DFT results

Compound  Space group  Theory  Result
hexagonal FeNi  P6<sub>3</sub>/mmc, hexagonal  r2SCAN  partial DOS of Fe 3d states at E<sub>F</sub> per eV and Fe atom 0.85; partial DOS of Ni 3d states at E<sub>F</sub> per eV and Ni atom 0.74
KLu(C2O4)2·4H2O  I41/a  r²SCAN+rVV10  C<sub>11</sub> 105 GPa; C<sub>12</sub> 23.2 GPa; C<sub>13</sub> 19.5 GPa; C<sub>33</sub> 44.7 GPa; C<sub>44</sub> 13.3 GPa; C<sub>66</sub> -0.1 GPa
monoclinic CoNi  C2, monoclinic  r2SCAN  bulk modulus B 223 GPa
Hf2MoAl  P4/mmm  r2SCAN  interband part of Im ε(ω) at a photon energy of 0.5 eV 49; interband part of Im ε(ω) at a photon energy of 0.75 eV 25; interband part of Im ε(ω) at a photon energy of 1 eV 20; interband part of Im ε(ω) at a photon energy of 1.25 eV 19; interband part of Im ε(ω) at a photon energy of 1.5 eV 20; interband part of Im ε(ω) at a photon energy of 2 eV 16
cubic perovskite BaPuO<sub>3</sub>  -  r2SCAN  CBM effective mass 2.60 m₀
monoclinic PdAu<sub>3</sub>F<sub>9</sub>  Cc, monoclinic  r2SCAN  formation enthalpy -1.07 eV/atom
orthorhombic Pd<sub>3</sub>PtB  Imma, orthorhombic  r2SCAN  CIELAB lightness L* 81; a* (CIELAB colour) 0.00; CIELAB yellow-blue coordinate b* 7; CIE 1976 a,b chroma 7
orthorhombic Ta<sub>3</sub>NbMo<sub>8</sub>  Immm, orthorhombic  r2SCAN  C<sub>11</sub> 391 GPa; C<sub>12</sub> 207 GPa; C<sub>13</sub> 156 GPa; C<sub>22</sub> 394 GPa; C<sub>23</sub> 156 GPa; C<sub>33</sub> 427 GPa